DFT results

hybrid DFT (HSE06) run on La5Ge2Te (Fmmm), neutral V_Ge center, 32-atom supercell, referenced to the pure elements (remark: doubtful: it includes the strain energy of another functional's geometry) finished: ΔEf = 2.46 eV
PBEsol+D3 run on CsCaI3 (R-3c), (10-10) surface, 10.0 Å film finished: VBM depth below vacuum = 5.85 eV
DFT (PBEsol) run on magnesium copper oxide MgCuO2 (Cmme), Au_Cu center, on 1 of 8 sublattice sites finished: energy of substitution = 2.16 eV
HSE12s run on intermetallic Mo4Co3 (Cmmm), neutral Co_Mo center (14-fold site), 28-atom simulation cell finished: D(E) averaged from about 0.4 eV below to about 0.4 eV above EF = 0.538 states/eV per atom, spin polarization near the Fermi level = 7.30 %, total spin moment ms of the cell = 30.1 μB, largest single-site spin moment (m_max) = 2.406 μB
PET-OMat-S (machine-learned potential) run on Si5C7 (Pm), Sn_Si center (site 5 of 5), on 1 of 20 sublattice sites finished: energy of substitution = 3.38 eV
WC run on intermetallic CuAu3Li16 (I4/m) (remark: doubtful: it includes the strain energy of another functional's geometry) finished: heat of formation = -0.21 eV per atom
DFT (r2SCAN) run on titanium antimonide Ti3Sb (Pm-3m) finished: lattice parameter along the a axis = 4.145 angstrom, mass density = 6.188 g/cm³, mean distance to the closest neighbouring atom = 2.931 angstrom, shortest interatomic contact = 2.931 angstrom
DFT (PBEsol) run on YAlGeO5 (Pbam), Cd_Al center, on 1 of 4 sublattice sites (remark: doubtful) finished: total spin moment ms of the cell = 0.500 μB, largest single-site spin moment (m_max) = 0.086 μB
r²SCAN+D4 run on CaAl4 (I4/mmm), (100) surface, 8.6 Å film (remark: doubtful) finished: D(E) averaged from about 0.2 eV below to about 0.2 eV above EF = 0.354 states/eV per atom
hybrid DFT (HSE06) run on intermetallic Ti2Ag (I4/mmm), Re_Ti center, on 1 of 18 sublattice sites finished: energy of substitution = 1.11 eV
SevenNet-0 (machine-learned potential) run on Ti4Co3 (P63/m) finished: elastic tensor component C44 = 25.99 GPa, ν (Hill average) = 0.417, polycrystalline longitudinal sound velocity = 4.930 km s⁻¹, polycrystalline transverse sound velocity = 1.857 km s⁻¹, Debye temperature from elastic constants = 261.4 K
DFT (PBEsol) run on scandium zinc nitride Sc3ZnN (R-3c) finished: heat of formation = -1.06 eV per atom
HISS run on Rb2Cd2OSe2 (C2/m), (010) surface, 10.6 Å film finished: VBM depth below vacuum = 5.41 eV
HLE16 run on potassium tin tribromide(100) surface (Cmcm), t_film = 4.3 Å finished: EA = 3.51 eV
HISS run on Zr2Se3Te, sheet finished: calculated widest band gap in the vicinity of the Fermi level = 0.849 eV, calculated HOMO-LUMO energy gap ΔEHL = 0.849 eV
HSEsol run on iron germanide Fe4Ge, (110)-oriented slab, roughly 9 angstroms thick finished: calculated band gap Eg = 0.00 eV